Simulation summary

With PBEsol + Boltzmann transport with a constant mean free path, we obtain for MgSr in Pm3̄m, no. 221 (r2SCAN-relaxed structure) (remark: the same calculation in r2SCAN missed its lab check) an apparent carrier concentration from the magnitude of the mean Hall coefficient at 295 K of 4.91 ×10²² cm⁻³ and a Hall mobility per nanometre of carrier mean free path (T = 295 K) of 0.809 cm2/V·s.
Calculations on Ag₂Lu in I4/mmm, no. 139 (r2SCAN-relaxed structure) with PBEsol + Boltzmann transport with a constant mean free path (remark: the same calculation in r2SCAN missed its lab check) yield an apparent carrier concentration from the magnitude of the mean Hall coefficient at 295 K of 4.79 ×10²² cm⁻³ and a Hall mobility per nanometre of carrier mean free path (T = 295 K) of 0.823 cm2/V·s.
Calculations on PdSr₂ in Pnma, no. 62 (r2SCAN-optimized geometry with lattice parameters b < a < c) with LAK + Boltzmann transport with a constant mean free path (remark: the same calculation in r2SCAN missed its lab check) yield an apparent carrier concentration from the magnitude of the mean Hall coefficient at 295 K of 0.735 ×10²² cm⁻³ and a Hall mobility per nanometre of carrier mean free path (T = 295 K) of 2.04 cm2/V·s.
With HSE06 + Boltzmann transport with a constant mean free path, we obtain for Ir2P in Fm-3m (r2SCAN structure) (remark: the same calculation in r2SCAN missed its lab check; the lattice has imaginary phonons at 295 K in one or more functionals) an apparent carrier concentration from the magnitude of the mean Hall coefficient at 295 K of 2.74 ×10²² cm⁻³ and a Hall mobility per nanometre of carrier mean free path (T = 295 K) of 2.45 cm2/V·s.
With HSE06 + Boltzmann transport with a constant mean free path, we obtain for B2 TiOs in Pm-3m (r2SCAN structure) (remark: the same calculation in r2SCAN missed its lab check) an apparent carrier concentration from the magnitude of the mean Hall coefficient at 295 K of 0.945 ×10²² cm⁻³ and a Hall mobility per nanometre of carrier mean free path (T = 295 K) of 1.94 cm2/V·s.
Calculations on BaCd in Pm3̄m, no. 221 (r2SCAN-relaxed structure) with PBEsol + Boltzmann transport with a constant mean free path (remark: the same calculation in r2SCAN missed its lab check) yield an apparent carrier concentration from the magnitude of the mean Hall coefficient at 295 K of 2.87 ×10²² cm⁻³ and a Hall mobility per nanometre of carrier mean free path (T = 295 K) of 1.34 cm2/V·s.
Calculations on BaRu3Sn6 in Cmcm (r2SCAN structure, axes c < a < b) with PBEsol + Boltzmann transport with a constant mean free path (remark: the same calculation in r2SCAN missed its lab check; so anisotropic that a polycrystal's value can lie far from the mean) yield an apparent carrier concentration from the magnitude of the mean Hall coefficient at 295 K of 0.774 ×10²² cm⁻³ and a Hall mobility per nanometre of carrier mean free path (T = 295 K) of 2.29 cm2/V·s.
Calculations on La₂Rh₃Si₅ in Ibam, no. 72 (r²SCAN geometry, c < a < b setting) with HSE06 + Boltzmann transport with a constant mean free path (remark: the same calculation in r2SCAN missed its lab check) yield an apparent carrier concentration from the magnitude of the mean Hall coefficient at 295 K of 1.52 ×10²² cm⁻³ and a Hall mobility per nanometre of carrier mean free path (T = 295 K) of 1.64 cm2/V·s.
Calculations on CaInPt in Pnma, no. 62 (r2SCAN-optimized geometry with lattice parameters b < a < c) with PBEsol + Boltzmann transport with a constant mean free path (remark: the same calculation in r2SCAN missed its lab check; so anisotropic that a polycrystal's value can lie far from the mean) yield an apparent carrier concentration from the magnitude of the mean Hall coefficient at 295 K of 6.69 ×10²² cm⁻³ and a Hall mobility per nanometre of carrier mean free path (T = 295 K) of 0.562 cm2/V·s.
Calculations on B2 AuCd (r2SCAN-relaxed structure) with PBEsol + Boltzmann transport with a constant mean free path (remark: the same calculation in r2SCAN missed its lab check; the lattice has imaginary phonons at 295 K in one or more functionals; the mean Hall coefficient's sign depends on the scattering that is assumed) yield an apparent carrier concentration from the magnitude of the mean Hall coefficient at 295 K of 14.8 ×10²² cm⁻³ and a Hall mobility per nanometre of carrier mean free path (T = 295 K) of 0.455 cm2/V·s.
With PBEsol + Boltzmann transport with a constant mean free path, we obtain for B₄LaOs₄ in P4₂/n, no. 86 (r2SCAN-relaxed structure) (remark: the same calculation in r2SCAN missed its lab check) an apparent carrier concentration from the magnitude of the mean Hall coefficient at 295 K of 2.02 ×10²² cm⁻³ and a Hall mobility per nanometre of carrier mean free path (T = 295 K) of 1.50 cm2/V·s.
With LAK + Boltzmann transport with a constant mean free path, we obtain for Mg₂Rh in I4/mmm, no. 139 (r2SCAN-relaxed structure) (remark: the same calculation in r2SCAN missed its lab check) an apparent carrier concentration from the magnitude of the mean Hall coefficient at 295 K of 3.81 ×10²² cm⁻³ and a Hall mobility per nanometre of carrier mean free path (T = 295 K) of 1.24 cm2/V·s.
Calculations on B₂NiTa in Pnma, no. 62 (r2SCAN-optimized geometry with lattice parameters b < a < c) with PBEsol + Boltzmann transport with a constant mean free path (remark: the same calculation in r2SCAN missed its lab check; so anisotropic that a polycrystal's value can lie far from the mean) yield an apparent carrier concentration from the magnitude of the mean Hall coefficient at 295 K of 3.43 ×10²² cm⁻³ and a Hall mobility per nanometre of carrier mean free path (T = 295 K) of 0.808 cm2/V·s.
With r2SCAN + Boltzmann transport with a constant mean free path, we obtain for In₄Rh₂Zr₅ in Pbam, no. 55 (r²SCAN geometry, c < a < b setting) (remark: this method missed its lab check; so anisotropic that a polycrystal's value can lie far from the mean) an apparent carrier concentration from the magnitude of the mean Hall coefficient at 295 K of 0.216 ×10²² cm⁻³ and a Hall mobility per nanometre of carrier mean free path (T = 295 K) of 8.18 cm2/V·s.
With PBEsol + Boltzmann transport with a constant mean free path, we obtain for BaIrP in P213 (r2SCAN structure) (remark: the same calculation in r2SCAN missed its lab check) an apparent carrier concentration from the magnitude of the mean Hall coefficient at 295 K of 0.660 ×10²² cm⁻³ and a Hall mobility per nanometre of carrier mean free path (T = 295 K) of 2.48 cm2/V·s.
Calculations on CaCu₂O₇Sr₂Tl in P4/mmm, no. 123 (r2SCAN-relaxed structure) with LAK + Boltzmann transport with a constant mean free path (remark: the same calculation in r2SCAN missed its lab check; so anisotropic that a polycrystal's value can lie far from the mean; numerically unsure, as it hardly conducts in one direction) yield an apparent carrier concentration from the magnitude of the mean Hall coefficient at 295 K of 0.604 ×10²² cm⁻³.
Calculations on rock salt SeY in Fm3̄m, no. 225 (r2SCAN-relaxed structure) with LAK + Boltzmann transport with a constant mean free path (remark: the same calculation in r2SCAN missed its lab check; the lattice has imaginary phonons at 295 K in one or more functionals) yield an apparent carrier concentration from the magnitude of the mean Hall coefficient at 295 K of 2.61 ×10²² cm⁻³ and a Hall mobility per nanometre of carrier mean free path (T = 295 K) of 2.24 cm2/V·s.
Calculations on In₃Pt₂ in P3̄m1, no. 164 (r2SCAN-relaxed structure) with r2SCAN with spin–orbit coupling + Boltzmann transport with a constant mean free path (remark: the same calculation in r2SCAN missed its lab check) yield an apparent carrier concentration from the magnitude of the mean Hall coefficient at 295 K of 1.18 ×10²² cm⁻³ and a Hall mobility per nanometre of carrier mean free path (T = 295 K) of 2.74 cm2/V·s.
With r2SCAN with spin–orbit coupling + Boltzmann transport with a constant mean free path, we obtain for CsCu₄Se₃ in P4/mmm, no. 123 (r2SCAN-relaxed structure) (remark: the same calculation in r2SCAN missed its lab check; so anisotropic that a polycrystal's value can lie far from the mean) an apparent carrier concentration from the magnitude of the mean Hall coefficient at 295 K of 0.613 ×10²² cm⁻³ and a Hall mobility per nanometre of carrier mean free path (T = 295 K) of 3.01 cm2/V·s.
Calculations on B₂CLaPt₂ in I4/mmm, no. 139 (r2SCAN-relaxed structure) with LAK + Boltzmann transport with a constant mean free path (remark: the same calculation in r2SCAN missed its lab check) yield an apparent carrier concentration from the magnitude of the mean Hall coefficient at 295 K of 2.75 ×10²² cm⁻³ and a Hall mobility per nanometre of carrier mean free path (T = 295 K) of 1.75 cm2/V·s.
Calculations on Ca₂In in Pnma, no. 62 (r2SCAN-optimized geometry with lattice parameters b < a < c) with LAK + Boltzmann transport with a constant mean free path (remark: the same calculation in r2SCAN missed its lab check) yield an apparent carrier concentration from the magnitude of the mean Hall coefficient at 295 K of 1.94 ×10²² cm⁻³ and a Hall mobility per nanometre of carrier mean free path (T = 295 K) of 0.862 cm2/V·s.
Calculations on BNi₄Y in P6/mmm, no. 191 (r2SCAN-relaxed structure) with HSE06 + Boltzmann transport with a constant mean free path (remark: the same calculation in r2SCAN missed its lab check; so anisotropic that a polycrystal's value can lie far from the mean) yield an apparent carrier concentration from the magnitude of the mean Hall coefficient at 295 K of 3.50 ×10²² cm⁻³ and a Hall mobility per nanometre of carrier mean free path (T = 295 K) of 1.03 cm2/V·s.
With HSE06 + Boltzmann transport with a constant mean free path, we obtain for Au₄In₆Rb in P6̄m2, no. 187 (r2SCAN-relaxed structure) (remark: the same calculation in r2SCAN missed its lab check) an apparent carrier concentration from the magnitude of the mean Hall coefficient at 295 K of 1.59 ×10²² cm⁻³ and a Hall mobility per nanometre of carrier mean free path (T = 295 K) of 2.25 cm2/V·s.
With HSE06 + Boltzmann transport with a constant mean free path, we obtain for Ir3Ge7 in Im-3m (r2SCAN structure) (remark: the same calculation in r2SCAN missed its lab check; its Fermi surface is small, so slight doping could change this greatly) an apparent carrier concentration from the magnitude of the mean Hall coefficient at 295 K of 0.0172 ×10²² cm⁻³ and a Hall mobility per nanometre of carrier mean free path (T = 295 K) of 8.47 cm2/V·s.
With r2SCAN with spin–orbit coupling + Boltzmann transport with a constant mean free path, we obtain for Ga₂Mg in Pbam, no. 55 (r²SCAN geometry, c < a < b setting) (remark: the same calculation in r2SCAN missed its lab check; so anisotropic that a polycrystal's value can lie far from the mean) an apparent carrier concentration from the magnitude of the mean Hall coefficient at 295 K of 2.09 ×10²² cm⁻³ and a Hall mobility per nanometre of carrier mean free path (T = 295 K) of 1.65 cm2/V·s.
Calculations on As₂W in C2/m, no. 12 (r2SCAN-relaxed structure, b < c < a) with PBEsol + Boltzmann transport with a constant mean free path (remark: the same calculation in r2SCAN missed its lab check; so anisotropic that a polycrystal's value can lie far from the mean) yield an apparent carrier concentration from the magnitude of the mean Hall coefficient at 295 K of 3.40 ×10²² cm⁻³ and a Hall mobility per nanometre of carrier mean free path (T = 295 K) of 0.842 cm2/V·s.
With r2SCAN + Boltzmann transport with a constant mean free path, we obtain for fcc H₂Nb (r2SCAN-relaxed structure) (remark: this method missed its lab check) an apparent carrier concentration from the magnitude of the mean Hall coefficient at 295 K of 4.59 ×10²² cm⁻³ and a Hall mobility per nanometre of carrier mean free path (T = 295 K) of 1.67 cm2/V·s.
Calculations on La3Ni4Si4 in Immm (r2SCAN structure, axes a < b < c) with HSE06 + Boltzmann transport with a constant mean free path (remark: the same calculation in r2SCAN missed its lab check) yield an apparent carrier concentration from the magnitude of the mean Hall coefficient at 295 K of 2.62 ×10²² cm⁻³ and a Hall mobility per nanometre of carrier mean free path (T = 295 K) of 1.44 cm2/V·s.
With HSE06 + Boltzmann transport with a constant mean free path, we obtain for MoZn7 in Fm-3m (r2SCAN structure) (remark: the same calculation in r2SCAN missed its lab check) an apparent carrier concentration from the magnitude of the mean Hall coefficient at 295 K of 2.43 ×10²² cm⁻³ and a Hall mobility per nanometre of carrier mean free path (T = 295 K) of 1.58 cm2/V·s.
With r2SCAN + Boltzmann transport with a constant mean free path, we obtain for Hf₃Si₂ in P4/mbm, no. 127 (r2SCAN-relaxed structure) (remark: this method missed its lab check) an apparent carrier concentration from the magnitude of the mean Hall coefficient at 295 K of 4.48 ×10²² cm⁻³ and a Hall mobility per nanometre of carrier mean free path (T = 295 K) of 0.945 cm2/V·s.
With r2SCAN + Boltzmann transport with a constant mean free path, we obtain for BLuNi₄ in P6/mmm, no. 191 (r2SCAN-relaxed structure) (remark: this method missed its lab check; the bands' parts of the mean Hall coefficient nearly cancel, so unequal scattering could change even its sign; so anisotropic that a polycrystal's value can lie far from the mean) an apparent carrier concentration from the magnitude of the mean Hall coefficient at 295 K of 36.7 ×10²² cm⁻³ and a Hall mobility per nanometre of carrier mean free path (T = 295 K) of 0.114 cm2/V·s.
With r2SCAN + Boltzmann transport with a constant mean free path, we obtain for Nb₅O₉Sr₂ in P4/mmm, no. 123 (r2SCAN-relaxed structure) (remark: this method missed its lab check; so anisotropic that a polycrystal's value can lie far from the mean) an apparent carrier concentration from the magnitude of the mean Hall coefficient at 295 K of 1.93 ×10²² cm⁻³ and a Hall mobility per nanometre of carrier mean free path (T = 295 K) of 1.08 cm2/V·s.